According to r²SCAN with spin–orbit coupling, Ba(IO3)2 in C2/c has a spin splitting ΔEVB of 0.00 meV, a spin-splitting parameter α of the valence band of 0.00 eV Å, a spin-splitting energy ΔE (CB) of 0.00 meV and a linear spin-splitting coefficient of the conduction band of 0.00 eV Å.
At the r²SCAN with spin–orbit coupling level, tetragonal K₄Ru₂OF₁₀ in I4/mmm, #139 shows a spin splitting ΔEVB of 0.00 meV, a spin-splitting parameter α of the valence band of 0.00 eV Å, a spin-splitting energy ΔE (CB) of 0.00 meV and a linear spin-splitting coefficient of the conduction band of 0.00 eV Å.
At the r²SCAN with spin–orbit coupling level, cubic Cs₄CaCd₃Cl₁₂ in Im3̄m, #229 shows a spin splitting ΔEVB of 0.00 meV, a spin-splitting parameter α of the valence band of 0.00 eV Å, a spin-splitting energy ΔE (CB) of 0.00 meV and a linear spin-splitting coefficient of the conduction band of 0.00 eV Å.
At the r²SCAN with spin–orbit coupling level, Ca3P2 in Ia-3 shows a spin splitting ΔEVB of 0.00 meV, a spin-splitting parameter α of the valence band of 0.00 eV Å, a spin-splitting energy ΔE (CB) of 0.00 meV and a linear spin-splitting coefficient of the conduction band of 0.00 eV Å.
At the r²SCAN with spin–orbit coupling level, monoclinic Bi₂MgPtO₆ in P2₁/c, #14 shows a spin splitting ΔEVB of 0.00 meV, a spin-splitting parameter α of the valence band of 0.00 eV Å, a spin-splitting energy ΔE (CB) of 0.00 meV and a linear spin-splitting coefficient of the conduction band of 0.00 eV Å.
According to r²SCAN with spin–orbit coupling, orthorhombic LiH₂PO₄ in Pna2₁, #33 has a spin splitting ΔEVB of 0.00 meV and a spin-splitting energy ΔE (CB) of 0.00 meV.
At the r²SCAN with spin–orbit coupling level, rhombohedral CaAg₂HgBr₆ in R3, #146 shows a spin splitting ΔEVB of 0.00 meV, a spin-splitting parameter α of the valence band of 0.10 eV Å and a spin-splitting energy ΔE (CB) of 0.00 meV.
At the r²SCAN with spin–orbit coupling level, TlYSeS in P-6m2 shows a spin splitting ΔEVB of 0.00 meV and a spin-splitting energy ΔE (CB) of 210 meV.
At the r²SCAN with spin–orbit coupling level, monoclinic AlSe₂ in C2/m, #12 shows a spin splitting ΔEVB of 0.00 meV, a spin-splitting parameter α of the valence band of 0.00 eV Å, a spin-splitting energy ΔE (CB) of 0.00 meV and a linear spin-splitting coefficient of the conduction band of 0.00 eV Å.
According to r²SCAN with spin–orbit coupling, orthorhombic KSb₃O₄Br₂ in Amm2, #38 has a spin splitting ΔEVB of 15 meV, a spin-splitting energy ΔE (CB) of 44 meV and a linear spin-splitting coefficient of the conduction band of 0.61 eV Å.
According to r²SCAN with spin–orbit coupling, monoclinic RbYCuBr₅ in C2/c, #15 has a spin splitting ΔEVB of 0.00 meV, a spin-splitting parameter α of the valence band of 0.00 eV Å, a spin-splitting energy ΔE (CB) of 0.00 meV and a linear spin-splitting coefficient of the conduction band of 0.00 eV Å.
According to r²SCAN with spin–orbit coupling, trigonal Li₂Sr₃Zn₂P₄ in P3̄m1, #164 has a spin splitting ΔEVB of 0.00 meV, a spin-splitting parameter α of the valence band of 0.00 eV Å, a spin-splitting energy ΔE (CB) of 0.00 meV and a linear spin-splitting coefficient of the conduction band of 0.00 eV Å.
At the r²SCAN with spin–orbit coupling level, triclinic C₂₈H₁₈Cl₆ in P1̄, #2 shows a spin splitting ΔEVB of 0.00 meV, a spin-splitting parameter α of the valence band of 0.00 eV Å, a spin-splitting energy ΔE (CB) of 0.00 meV and a linear spin-splitting coefficient of the conduction band of 0.00 eV Å.
According to r²SCAN with spin–orbit coupling, orthorhombic Cs₂TeOF₄ in Cmcm, #63 has a spin splitting ΔEVB of 0.00 meV, a spin-splitting parameter α of the valence band of 0.00 eV Å, a spin-splitting energy ΔE (CB) of 0.00 meV and a linear spin-splitting coefficient of the conduction band of 0.00 eV Å.
At the r²SCAN with spin–orbit coupling level, monoclinic AgPbBrCl₂ in P2₁/m, #11 shows a spin splitting ΔEVB of 0.00 meV, a spin-splitting parameter α of the valence band of 0.00 eV Å, a spin-splitting energy ΔE (CB) of 0.00 meV and a linear spin-splitting coefficient of the conduction band of 0.00 eV Å.
At the r²SCAN with spin–orbit coupling level, trigonal RbYMgBr₆ in P3̄1c, #163 shows a spin splitting ΔEVB of 0.00 meV, a spin-splitting parameter α of the valence band of 0.00 eV Å, a spin-splitting energy ΔE (CB) of 0.00 meV and a linear spin-splitting coefficient of the conduction band of 0.00 eV Å.